Computed values

Q: What does HSE06 on r2SCAN+rVV10 geometries give for SrTiO3 (perovskite, 4 f.u.) with Y-for-Ti substitution (×1) and interstitial H (×1) (most stable of the configurations tested, unstressed, P1 space group) (remark: not checked against measurements)?
A: The computed band gap is 3.5 eV.

Q: What does HSE06 on r2SCAN+rVV10 geometries give for anatase TiO2 with 3 Sc for Ti and 1 interstitial Sc in 12 formula units (lowest arrangement found, stress-free, space group P1) (remark: not checked against measurements)?
A: The computed band gap is 4.1 eV.

Q: What does HSE06 on r2SCAN+rVV10 geometries give for Sc-substituted m-phase Hf0.5Zr0.5O2 (P21/c) with a Sc cation fraction of 6.25% and a compensating O-vacancy fraction of 1.56% (epitaxially strained to the (001) plane of the polar phase at -3% biaxial strain, in its own lowest-energy orientation, single Hf15Zr15Sc2O63 SQS) (remark: not checked against measurements)?
A: The computed band gap (counting any defect levels) is 5.2 eV.

Task: estimate the DFT-HSE06 result for wurtzite Al0.83Sc0.17N with Y on 16.7% of the cation sites (stress-free, one quasi-random Al32Sc8Y8N48 cell) (remark: this method missed its lab check).
Answer: computed band gap (counting any defect levels) 4.3 eV

Q: What does HSE06 on r2SCAN+rVV10 geometries give for polar orthorhombic (Pca21) HfO2 with Y on 12.5% of the cation sites and compensating vacancies on 3.12% of the O sites ((111) film, εxx = εyy = 0%, single SQS cell (Hf28Y4O62)) (remark: not checked against measurements)?
A: The computed band gap (counting any defect levels) is 5.4 eV.

Task: estimate the r2SCAN+rVV10 result for a 180° ferroelectric domain wall lying in the (31-40) plane of wurtzite ZnO (IDB*-type boundary kinked every 3½ cells, advancing by displacement of its kinks, biaxially strained by +3% in the plane normal to the polar axis) (remark: not checked against measurements; small changes of the gap are unreliable).
Answer: computed band gap (of a single domain, on the supercell's k-mesh) 1.2 eV, computed band gap (with the walls, on the supercell's k-mesh) 1.2 eV, ΔE_VBM relative to a single domain 0.02 eV and CBM shift with respect to the single domain 0.01 eV

Q: What does HSE06 on r2SCAN+rVV10 geometries give for Sc-doped wurtzite GaN with Sc on 33.3% of cation sites ((0001) film, εxx = εyy = +1%, single SQS cell (Ga32Sc16N48)) (remark: this method missed its lab check)?
A: The computed band gap (counting any defect levels) is 3.6 eV.

Q: What does DFT-PBEsol give for wurtzite-type ZnO containing In at 4.17% of cation sites and charge-balancing cation vacancies at 2.08% of cation sites (relaxed lattice parameters and positions (zero stress), one Zn45In2O48 SQS, no configurational averaging) (remark: the same calculation in HSE06 missed its lab check)?
A: The computed band gap (counting any defect levels) is 0.4 eV.

Q: What does DFT (LDA) give for a 3-layer stack of GaSe in AbbA CaaC AccA stacking (stacking sequence read from the bottom up, capital letters denote anions) (remark: not checked against measurements)?
A: The computed band gap is 1.3 eV.

Q: What does DFT (LDA) give for polar orthorhombic (Pca21) HfO2 with Gd on 12.5% of the cation sites and compensating vacancies on 3.12% of the O sites ((001) film at +2% biaxial strain, one quasi-random Hf28Gd4O62 cell) (remark: not checked against measurements; 4f levels left out)?
A: The computed band gap (counting any defect levels) is 3.7 eV.

Task: estimate the HSE06 on r2SCAN+rVV10 geometries result for wurtzite Ga0.75Sc0.25N with Gd on 12.5% of the cation sites (stress-free, one quasi-random Ga30Sc12Gd6N48 cell, uniform polarization reversal through the layered hexagonal structure) (remark: 4f levels left out).
Answer: computed band gap (at the transition state) 2.5 eV

Q: What does HSE06 on r2SCAN+rVV10 geometries give for wurtzite AlN with Gd on 8.33% of the cation sites ((0001) film at +1% biaxial strain, one quasi-random Al44Gd4N48 cell, lowest unconstrained path found for polarization reversal in 48 formula units) (remark: 4f levels left out)?
A: The computed band gap (at the transition state) is 4.4 eV.

Q: What does DFT-PBEsol give for wurtzite GaN co-doped with Be (8.33% of cation sites) and Ti (8.33% of cation sites) (relaxed lattice parameters and positions (zero stress), one Ga40Be4Ti4N48 SQS, no configurational averaging) (remark: the same calculation in HSE06 missed its lab check)?
A: The computed band gap (counting any defect levels) is 1.8 eV.

Task: estimate the DFT-PBEsol result for monoclinic (P21/c) Hf0.5Zr0.5O2 with Y on 6.25% of the cation sites and compensating vacancies on 1.56% of the O sites (clamped to the polar phase's (001) plane at 0% biaxial strain, in its own lowest orientation, one quasi-random Hf15Zr15Y2O63 cell) (remark: not checked against measurements).
Answer: computed band gap (counting any defect levels) 3.7 eV

Task: estimate the DD-PBE0 on r2SCAN+rVV10 geometries result for rutile TiO2 with 2 Al_Ti and 1 V_O per 16-f.u. cell (lowest arrangement found, (001) film at -1% biaxial strain, space group Fmm2) (remark: not checked against measurements; the rutile cell can't hold a distortion that may lower it).
Answer: computed band gap 3.3 eV

Task: estimate the DFT-r2SCAN result for wurtzite AlN co-doped with In (8.33% of cation sites) and La (8.33% of cation sites) (relaxed lattice parameters and positions (zero stress), one Al40In4La4N48 SQS, no configurational averaging) (remark: the same calculation in HSE06 missed its lab check).
Answer: computed band gap (counting any defect levels) 2.7 eV